| compound | space group | system | theory | remark | result |
|---|---|---|---|---|---|
| nickel at the asymmetric Σ9 (111)/(-1-15)[1-10] tilt boundary in face-centered cubic copper | - | solute at its minimum-energy site, area per solute 1.00 nm² | r²SCAN | - | shortest Ni-Cu distance from the solute 2.40 Å; Bader charge of the Ni solute -0.11 e; Voronoi volume of the Ni solute 10.9 Å³ |
| reaction Ru(CH2CHCH2)2(cod)* → Ru(CH2CHCH2)(CH2CCH2)(cod)* + H* on Ru(0001) precovered with 7.5 NH per nm² | - | 1.59 nm² cell, cod: 1,5-cyclooctadiene | harmonic transition-state theory on optB88-vdW//rev-vdW-DF2 | the same calculation in rev-vdW-DF2 missed its lab check on clean surfaces' barriers; the layer has a lower arrangement that the search missed; any barrier to entering the layer is left out; may be too fast, as any rise to the separated fragments isn't counted | log10 of the reaction probability per collision from the gas (300 °C, if the layer doesn't block it) -2.0 |
| interstitial H near the interface of SiO2 on Si0.5Ge0.5(001) strained to Si | - | 5.4 Å into the amorphous SiO2 from interface 1, bonded to 1 O at charge +1, bonded to 1 Si at charge -1 | r²SCAN | one site in one model; shallow levels aren't counted; its depth differs with its charge | stable charge with the Fermi level at the VBM of Si0.5Ge0.5 1 e; stable charge with the Fermi level at the CBM of Si0.5Ge0.5 -1 e |
| hafnia | Pca2_1 | N(O)–N(O), lowest-energy configuration for each charge state | DD-r²SCAN | the supercell may bias an open shell's anisotropy; not checked against measurements | slope of the formation energy with tensile biaxial strain in the (001) plane (charge +1, Fermi level at the valence band top) -60 meV/%; slope of the formation energy with tensile strain under uniaxial stress along [100] (charge +1, Fermi level at the valence band top) 26 meV/% |
| a-InGaZnO (In:Ga:Zn = 3:2:1) | - | O atom (neighbours Ga at 2.02 Å (which has 4 O), In at 2.17 Å (6 O), In at 2.23 Å (6 O), In at 2.23 Å (5 O); 2.44 Å from the defect) at an O vacancy holding one H (charge +1; as H on metal; the missing O was bonded to 2 In and 1 Ga; nearest metals Ga at 1.8 Å, In at 2.2 Å, In at 2.3 Å, In at 3.6 Å and Ga at 3.7 Å) | r²SCAN | such values missed their lab check; a learned potential made the glass | quadrupole coupling C_Q of ¹⁷O 3.16 MHz; field-gradient asymmetry η 0.46 |
| germanium | - | Al(Ge)–S(Ge), total magnetization (μB): 1 for q = 0, 0 for q = -1 | DD-r²SCAN | it has rearranged away from the named sites | mass-weighted displacement ΔQ between the charge states (0/-1) 6.26 amu^½ Å; largest displacement of an atom between the charge states (0/-1) 0.76 Å |
| theta-aluminum oxide | - | Si(Al), 4-coordinate Al site, mean Al–O bond length 1.77 Å, spin-only moments 1 μB (charge 0) and 0 μB (charge -1) | DD-r²SCAN | one charge is never the lowest (negative U); a lower electronic state was found; such barriers missed their lab check, and real ones can be far lower | classical capture barrier from the configuration-coordinate curves (electron capture at charge 0) 0.09 eV; Marcus capture barrier (electron capture at charge 0) 0.09 eV |
| zirconium silicate | I4_1/amd | Ce(Si) | G0W0@r²SCAN + r²SCAN relaxation energies | less sure for a partly filled d or f shell; the host's gap may be too narrow; not converged with the cell's size; not checked against measurements | transition level above valence band (0/-1) 5.11 eV |
| wurtzite ZnO with Cd on 8.33% of the cation sites | - | (0001) film at -1% biaxial strain, one quasi-random Zn44Cd4O48 cell | r²SCAN+rVV10 | not checked against measurements | lattice constant a 3.224 Å; lattice constant c 5.290 Å |
| a-InGaZnO (In:Ga:Zn = 2:1:3) | - | O atom (bonded to 2 In, 1 Ga and 1 Zn; 3.23 Å from the defect) at an O vacancy (charge 0; the missing O was bonded to 3 In and 1 Zn; nearest metals Zn at 1.9 Å, In at 1.9 Å, In at 2.1 Å, In at 2.3 Å and Ga at 3.3 Å) | r²SCAN | not checked against measurements; a learned potential made the glass; with the core hole its sign may differ | initial-state O 1s binding-energy shift (relative to its element's mean in the defect-free film) 0.45 eV; initial-state O 1s binding-energy shift (relative to the same atom without the defect) 0.12 eV |
| α-cristobalite SiO2(101) with a single-silanol density of 4.9 nm⁻² | - | band of the bend of CH bonded to two C and Ru (mixed with the C-C stretch of CH bonded to two C and Ru; the 4th highest in wavenumber of 5 such; 2 modes per cell) at the reacting site before the step O-Ru(C5H5)* + HCOOH → O-Ru(O2CH)* + CpH (earlier: RuCp2 binds at O-H and loses Cp as CpH), 1.6 nm² per periodic cell | PBEsol | not checked against measurements | infrared intensity (per cell, field normal to the surface) 4.6 km/mol |
| reconstructed bare β-Si3N4(0001) | - | one impact of a neutral 25 eV Ar atom, perpendicular incidence, impact site 0.1 Å from the centre of the largest hollow among the top atoms, path missing N (1.7 Å below the top) by 0.24 Å and Si (1.9 Å below the top) by 1.54 Å, slab temperature 0 K, depth origin at the host's highest atom, increasing downward | r²SCAN molecular dynamics | one trajectory, not a mean | kinetic energy of the slab (at 1.2 fs) 0.00 eV; kinetic energy of the slab (at 7.1 fs) 0.00 eV; kinetic energy of the slab (at 13.1 fs) 0.10 eV; kinetic energy of the slab (at 20 fs) 3.34 eV; kinetic energy of the slab (at 21.6 fs) 5.37 eV; kinetic energy of the slab (at 34.4 fs) 7.36 eV |
| the reactant complex of the gas-phase abstraction Ir(cod)Cp + CH3 → Ir(cyclo[CH2CH2CHCHCH2CHCHCH])Cp + CH4 | - | doublet; cod: 1,5-cyclooctadiene | ωB97M-V//ωB97X-D3(BJ) | not checked against measurements | enthalpy at 298 K relative to the separated reactants -7.1 kJ/mol |
| amorphous In-Ga oxide (In:Ga = 1:2) | - | Ga atom (with a share of the trapped electrons; neighbours O at 1.90, 1.93 and 1.94 Å; nearest metal Ga at 2.62 Å; 1.71 Å from the defect) at an O vacancy with one H 2.3 Å away (charge -1; as H on metal; the missing O was bonded to 1 In and 3 Ga; the metals nearest to the vacant site are Ga at 1.6 Å, Ga at 1.7 Å, Ga at 2.3 Å, In at 2.7 Å and Ga at 3.3 Å) | LAK on r²SCAN geometries | such values missed their lab check; a learned potential made the glass; metals trap two of the electrons, and in HSE06 such forms are almost never as stable as charge +1; the sign means little, as η is near 1 | quadrupole coupling C_Q of ⁷¹Ga -18.6 MHz; field-gradient asymmetry η 0.96 |
| CH3CH(CH3)OH* → CH3C(CH3)OH* + H* on Rh(111) precovered with 3.0 PF3/nm² | - | slab cell with a surface area of 1.01 nm² | harmonic transition-state theory on r²SCAN+rVV10//rev-vdW-DF2 | the same calculation in rev-vdW-DF2 missed its lab check on clean surfaces' barriers; any barrier to entering the layer is left out; the slab's lower magnetic state isn't used; may be too fast, as any rise to the separated fragments isn't counted | log10 of the reaction probability per collision from the gas (300 °C, if the layer doesn't block it) -0.1 |
| amorphous In-Zn-O with In:Zn = 1:2 | - | In atom (bonded to 6 O; 3.61 Å from the defect) at an O vacancy holding one H (charge -1; as H on metal; the missing O was bonded to 4 Zn; nearest metals Zn at 1.7 Å, Zn at 1.7 Å, Zn at 1.9 Å, Zn at 2.3 Å and Zn at 3.2 Å) | HSE06 on r²SCAN geometries | such values missed their lab check, which had only other elements; a learned potential made the glass; it may ionize in a larger cell; metals trap two of the electrons, and in HSE06 such forms are almost never as stable as charge +1 | quadrupole coupling C_Q of ¹¹⁵In -157 MHz |
| HfO2/SiO2 on Si(001) | - | model's 18 Hf atoms bonded to six O in the amorphous HfO2 in a stack | PBEsol on HSE06 geometries | atoms' shifts narrowly missed their lab check; one small model of the interface; the frozen core made Hf's shifts 21% too large in test molecules | mean initial-state Hf 4f binding-energy shift (relative to the mean line inside the amorphous HfO2) -0.05 eV; lowest initial-state Hf 4f binding-energy shift (relative to the mean line inside the amorphous HfO2) -0.41 eV; highest initial-state Hf 4f binding-energy shift (relative to the mean line inside the amorphous HfO2) 0.22 eV |
| amorphous Ga-Zn oxide (Ga:Zn = 2:1) | - | O atom (bonded to 2 Ga; 3.03 Å from the defect) at an O vacancy holding two H (charge 0; as two H on metals; the missing O was bonded to 2 Ga and 1 Zn; nearest metals Ga at 2.0 Å, Zn at 2.0 Å, Ga at 2.3 Å, Ga at 3.2 Å and Ga at 3.2 Å) | r²SCAN | not checked against measurements; a learned potential made the glass; with the core hole its sign may differ | initial-state O 1s binding-energy shift (relative to its element's mean in the defect-free film) -0.49 eV; initial-state O 1s binding-energy shift (relative to the same atom without the defect) -0.18 eV |
| amorphous In-Zn-O with In:Zn = 5:1 | - | O atom (bonded to 4 In; 3.53 Å from the defect) at an O vacancy (charge +2; the missing O was bonded to 3 In; nearest metals In at 2.5 Å, In at 2.6 Å, In at 2.6 Å, In at 3.4 Å and In at 3.4 Å) | HSE06 on r²SCAN geometries | such values missed their lab check; a learned potential made the glass; the sign means little, as η is near 1 | quadrupole coupling C_Q of ¹⁷O 2.64 MHz |
| aqueous reaction Si(NH2)2F-N(SiH3)2 + H3PO4 + H3O⁺ (Si–N cleavage, silicon nitride cluster model) | - | 1 M pre-complexed etchant, +3 explicit H2O, associative route | LC-ωPBE-D3(BJ)/SMD//B3LYP-D4 | this method missed its lab check; probably overstates the barrier, as another protonated group would leave first; ωB97M-V's Si-N barriers are far below those from measured etch rates | Gibbs energy barrier at 25 °C (largest rise from the reactants or any minimum reached first) 27.5 kJ/mol; log10 of the Eyring rate per bond in s⁻¹ (25 °C, 1 mol/L of preassociated etchant) 8.0 |
| the reaction Ti(CH3)Cl* → TiCl* + CH3* on Si/Ti-terminated C54-TiSi2(131) (axes a < b < c) | - | - | RPBE//rev-vdW-DF2 | this method puts whole depositions too far uphill | reaction energy (each species adsorbed separately) 0.83 eV |
| interstitial H near the Ge(001)/GeO2 interface | - | interface 2, 0.3 Å deep in a-GeO2, charge +1 with 1 O neighbours, charge -1 with 1 Ge neighbours, Fermi energy at the germanium valence-band top, H2-molecule reservoir | HISS | one site in one model; its rebonding leaves an atom further out short of a bond; not checked against measurements | formation energy (charge 0) 1.19 eV; formation energy (charge -1) 1.78 eV |
| anatase titanium dioxide | I4_1/amd | Cr(Ti), charge 0, spin 1, about C2v symmetry, nucleus: O with 1 Cr at 1.77 Å and 2 Ti at 2.04 Å, 1.77 Å from the atom with the most spin | PBEsol on HSE06 geometries | - | isotropic ¹⁷O hyperfine coupling a 3.33 MHz; axial ¹⁷O hyperfine coupling b (A∥ = a + 2b) 5.66 MHz; quadrupole coupling eQVzz/h of ¹⁷O 1.31 MHz; net spin on the atom (in its Voronoi cell) -0.060 electrons |
| a-InGaZnO (In:Ga:Zn = 1:4:1) | - | Ga atom (bonded to 4 O; 3.45 Å from the defect) at an O vacancy holding one H (charge -1; as H on metal; the missing O was bonded to 1 In, 1 Ga and 2 Zn; nearest metals Zn at 1.9 Å, Zn at 2.0 Å, Ga at 2.2 Å, In at 2.2 Å and Ga at 3.4 Å) | r²SCAN | not checked against measurements; a learned potential made the glass; metals trap two of the electrons, and in HSE06 such forms are almost never as stable as charge +1; includes a lasting rearrangement of the glass; without the cell's charged background, about 0.2 eV higher per unit of positive charge; with the core hole its sign may differ | initial-state Ga 1s binding-energy shift (relative to its element's mean in the defect-free film) 0.12 eV; initial-state Ga 1s binding-energy shift (relative to the same atom without the defect) 0.16 eV |
| baddeleyite (zirconium dioxide) | - | Pt(Zr), total magnetization (μB): 0 for q = 0, 1 for q = -1 | HISS | one charge is never the lowest (negative U); such values missed their lab check | relaxation energy (charge 0, from the geometry of charge -1) 1.67 eV; Huang Rhys factor (charge 0, from the geometry of charge -1) 29; effective phonon energy (charge 0, along the 0/-1 configuration coordinate) 53 meV; relaxation energy (charge -1, from the geometry of charge 0) 1.59 eV; Huang Rhys factor (charge -1, from the geometry of charge 0) 33; effective phonon energy (charge -1, along the 0/-1 configuration coordinate) 44 meV |
| bare Co(0001) | - | ordered monolayer of the carboxylic acid C12H24O3 (R-COOH → RCOO* + ½ H2, R = 11-hydroxyundecyl) | optB88-vdW on rev-vdW-DF2 geometries | not checked against measurements; a small difference, which magnifies errors | reaction energy per added molecule (on going from 3.81 to 4.76 per nm², negative if favourable) -2.9 eV; reaction energy per added molecule (on going from 4.76 to 5.44 per nm², negative if favourable) -3.0 eV |
| gallium nitride | - | Cd(Ga)–Sn(Ga), charge 0, atom: Sn with 4 N at 2.01 to 2.05 Å, part of the defect | r²SCAN ΔSCF | such values missed their lab check, which had only other elements | core-level Sn 3d binding-energy shift (relative to Sn on Ga's site at charge +1) -0.50 eV; initial-state part of the Sn 3d shift (relative to Sn on Ga's site at charge +1) -0.50 eV; final-state (screening) part of the Sn 3d shift (relative to Sn on Ga's site at charge +1) 0.00 eV |
| bare (001)-oriented monoclinic WO3 surface | - | ordered monolayer of the phosphonic acid C7H9O3P (R-PO(OH)2 → RPO3H* + H*, R = benzyl, H* on a surface anion) | BEEF-vdW on rev-vdW-DF2 geometries | this kind of calculation missed its lab check; at one density or more, protons moved, so the layer isn't quite the equation's product | packing density with the lowest energy per molecule (out of 1.84 and 3.69) 3.69 molecules/nm² |
| a-InGaZnO (In:Ga:Zn = 5:1:6) | - | O atom (bonded to 3 In at 2.03 to 2.22 Å), no defects, quench #5 | LAK on r²SCAN geometries | such values missed their lab check; a learned potential made the glass | quadrupole coupling C_Q of ¹⁷O 4.29 MHz |
| titanium monosilicide | Pnma | B(i)–Vac(Ti) | PBEsol + defect scattering theory | not checked against measurements; only the initial slope, as a whole at.% may add far less; only metastable, as the same atoms are lower as a pair | residual resistivity in the dilute limit (averaged over directions) 56.3 μΩ cm per at.% |
| aluminum nitride | - | Cl(N), total magnetization (μB): 0 for q = 0, 1 for q = -1 | HSE06 | such values missed their lab check | emission width at 0 K (hole capture at charge -1) 0.53 eV |
| glassy Ga2O3 | - | Ga atom (bonded to 5 O; 3.86 Å from the defect) at an O vacancy with one H 2.4 Å away (charge -1; as H on metal; the missing O was bonded to 4 Ga; the metals nearest to the vacant site are Ga at 1.2 Å, Ga at 1.5 Å, Ga at 3.2 Å, Ga at 3.4 Å and Ga at 3.4 Å) | HSE06 on r²SCAN geometries | such values missed their lab check; a learned potential made the glass; metals trap two of the electrons | quadrupole coupling C_Q of ⁷¹Ga 14.9 MHz |